Calculated properties

| compound | space group | case | method | remark | result |
|---|---|---|---|---|---|
| Pt4SSe3Te4 | - | two-dimensional crystal | DFT (PBE) | doubtful | VBM depth below vacuum 5.73 eV |
| Ti2InC | P63/mmc | (11-20) surface, 4.7 Å film | DFT (PBE) | - | work function 3.69 eV |